Within r2SCAN on r2SCAN+rVV10 geometries, a Si atom (in C6H17N3Si; bonded to 3 N, and to 2 W of the surface) of reacted SiH(NMe2)3 (split into C6H18N3Si (on W) and H (on W)) on bare W(110) (coverage 0.88 per nm²) (remark: other products may be lower) is found to have a ground-state QTAIM charge of Si of 2.10 e, a Bader atomic charge q(Si) in the core-hole final state, hole charge counted of 1.56 e and an adsorbate Bader electron gain in the core-hole state (overstates charge transfer) of 1.14.